When Bi1 Ni1 Y1 (No. 194) is calculated with mBEEF (remark: doubtful: the k-mesh, or the interpolation on it, may be too coarse), the electronic density of states near the Fermi level (within about 0.2 eV) is 0.368 states/eV per atom.